Computed values

Q: What does r2SCAN give for LiBe2BO4 in I-42m?
A: The shear modulus is 138 GPa and the Young's modulus is 339 GPa.

Q: What does r2SCAN give for Nb6CoGa3(120) surface in Amm2?
A: The surface energy is 2.2 J/m².